First-principles data

Within DFT (r2SCAN), Sc₃CuSi₂ (Pnma, no. 62) is found to have a width of hyperbolic range of 0.00 eV and a mean interband ε2 from 800 to 2500 nm of 29.
Within DFT (r2SCAN), La₂Pt₃ZnAl₄ (P4̄m2, no. 115) is found to have a width of hyperbolic range of 0.00 eV and a mean interband ε2 from 800 to 2500 nm of 35.
CaPd₂Ag₃ (P6/mmm, no. 191) was studied in DFT (r2SCAN), where its width of hyperbolic range equals 0.00 eV and its mean interband ε2 from 800 to 2500 nm equals 26.
Within DFT (r2SCAN), LaRuGa₄ (Cmcm, no. 63) is found to have a width of hyperbolic range of 0.00 eV and a mean interband ε2 from 800 to 2500 nm of 46.
Within DFT (r2SCAN), ordered Ba₀.₅Sr₀.₅CaIn (P3̄m1, no. 164) is found to have a width of hyperbolic range of 0.00 eV and a mean interband ε2 from 800 to 2500 nm of 23.
Within DFT (r2SCAN), CaCuGa (C2/m) is found to have a width of hyperbolic range of 0.00 eV and a mean interband ε2 from 800 to 2500 nm of 34.
ZrFeSi (P4/nmm) was studied in DFT (r2SCAN), where its width of hyperbolic range equals 0.00 eV and its mean interband ε2 from 800 to 2500 nm equals 32.
Within DFT (r2SCAN), Ca2Pd5Sn (I4mm) is found to have a width of hyperbolic range of 0.00 eV and a mean interband ε2 from 800 to 2500 nm of 43.